Simulation summary

Crystal	Theory	Zr-Cl distance to the leaving ligand in the reactant [Å]	Total Wiberg-Mayer bond order to the leaving ligand	Relaxed force constant of the bond that breaks [N/m]	Bader charge on the leaving ligand in the reactant [e]	Electronic dissociation energy to unrelaxed fragments [kJ/mol]
gas-phase reaction ZrCl3 → ZrCl2 + Cl	PBE0-D3(BJ)	2.327	1.03	235	-0.64	518
the gas-phase reaction ZrCl(OMe)3 → Zr(OMe)3 + Cl	PBE0-D3(BJ)	2.393	0.84	197	-0.70	529